{"compound": "monoclinic LiCsCN₂", "space_group": "P2/c", "system": "cesium-site strontium, in the growth environment that most promotes this defect", "method": "r²SCAN with HSE06 band edges", "formation energy with Fermi level in mid gap [eV]": 0.70}
{"compound": "rhombohedral Cu₃AgO₂", "space_group": "R3̄m", "system": "hydrogen interstitial, in the growth environment that most promotes this defect", "method": "r²SCAN with HSE06 band edges", "formation energy with Fermi level in mid gap [eV]": 1.33}
{"compound": "tetragonal TaGaSr₂O₆", "space_group": "I4/m", "system": "vacant strontium site, in the growth environment that most promotes this defect", "method": "r²SCAN with HSE06 band edges", "remark": "further charges may be stable", "formation energy with Fermi level in mid gap [eV]": -0.14}
{"compound": "orthorhombic Ge₂SeS", "space_group": "Pmc2₁", "system": "selenium-site fluorine, in the growth environment that most promotes this defect", "method": "r²SCAN+rVV10 with HSE06 band edges", "formation energy with Fermi level in mid gap [eV]": 1.21}